Al3InP4 (space group P-43m), Si_In center, ordered alloy by HSE06 + a hydrogenic model with r²SCAN's band mass (remark: the host's gap may be too narrow; this method missed its lab check) => charge-state transition level (+/0) referenced to the VBM 2.32 eV, charge-state transition level (+/0) under the CBM 0.08 eV
MgZnO2 (space group Pmc21), Ir on Mg's site, an ordered alloy by G₀W₀@r²SCAN + r²SCAN relaxation energies (remark: spin-orbit coupling matters here, and is left out; less sure for a partly filled d or f shell; an unsure finite-size correction; the host's gap may be too narrow; not converged with the cell's size; not checked against measurements) => charge-state transition level (3+/2+) referenced to the VBM 1.25 eV
substrate-free 1L-InSe with one adsorbed Ag atom by dielectric-dependent range-separated hybrid r²SCAN (remark: such values missed their lab check) => charge-state transition level (+/0) referenced to the VBM 2.28 eV, charge-state transition level (+/0) under the CBM 0.90 eV, ε(+1/0) vs. vacuum -4.66 eV, charge-state transition level (0/-) referenced to the VBM 2.74 eV, charge-state transition level (0/-) under the CBM 0.44 eV, ε(0/-1) vs. vacuum -4.21 eV
4H-SiC (space group P63mc), Si on C's site next to interstitial O, on the quasi-cubic site of C, net spin 1 μB at charge +1 and 0 μB at charge 0 by r2SCAN meta-GGA (remark: one charge is never the lowest (negative U); this method missed its lab check) => charge-state transition level (+/0) referenced to the VBM 0.76 eV, charge-state transition level (+/0) under the CBM 1.85 eV
rhombohedral BTO, Pt_Ba center by DD-RSH-CAM (remark: spin-orbit coupling matters here, and is left out; less sure for a partly filled d or f shell; an unsure finite-size correction; the carriers may be the host's own; a charge may not be stable) => charge-state transition level (6+/5+) referenced to the VBM 0.98 eV, charge-state transition level (6+/5+) under the CBM 4.22 eV
cristobalite-like GeSe2 (space group I-42d), Pd on Ge's site by r²SCAN+rVV10 with HSE06 band edges (remark: less sure for a partly filled d or f shell; a charge may not be stable) => charge-state transition level (2-/3-) referenced to the VBM 2.19 eV, charge-state transition level (2-/3-) under the CBM 0.18 eV
tetragonal zirconium dioxide, Fe_i center by G₀W₀@r²SCAN + r²SCAN relaxation energies (remark: a lower state may be missing; less sure for a partly filled d or f shell; a charge may not be stable; the host's gap may be too narrow; not converged with the cell's size; not checked against measurements) => charge-state transition level (-/2-) referenced to the VBM 5.45 eV
Al7BN8 (space group Cm), Au_Al center, chemically ordered alloy, 4b site, 4 N neighbors, mean bond length 1.90 Å by HSE06 hybrid DFT (remark: spin-orbit coupling matters here, and is left out; less sure for a partly filled d or f shell; a charge may not be stable; the host's gap may be too narrow) => charge-state transition level (2+/+) referenced to the VBM 0.21 eV, charge-state transition level (2+/+) under the CBM 4.84 eV, charge-state transition level (0/-) referenced to the VBM 2.33 eV, charge-state transition level (0/-) under the CBM 2.72 eV, charge-state transition level (-/2-) referenced to the VBM 2.37 eV, charge-state transition level (-/2-) under the CBM 2.67 eV